First-principles data

- porous organosilicate glass (SiCOH) with a CH3:Si ratio of 2:3 (Si<sub>27</sub>C<sub>18</sub>O<sub>45</sub>H<sub>54</sub> model), reaction Si-CH3 + H2S → Si-SH + CH4 of one molecule with one Si-CH3 bond, at one 1.84 Å bond picked as typical, with the attacked Si bonded to O at 1.62, O at 1.62, O at 1.64 and C at 1.84 Å, and the leaving C to H at 1.09, H at 1.09, H at 1.09 and Si at 1.84 Å at angles of 111°, 111° and 111° to the bond, with the molecule beside it, before it reacts: r2SCAN+rVV10 (remark: the glass is a bond-switching model) internuclear distance r between the attacked silicon and the leaving carbon 1.83 Å, interatomic distance from the attacked Si center to the S of the reacting molecule 4.19 Å, S(molecule)–H(transferred) distance 1.34 Å, internuclear distance r from the migrating H to the leaving-group C 4.14 Å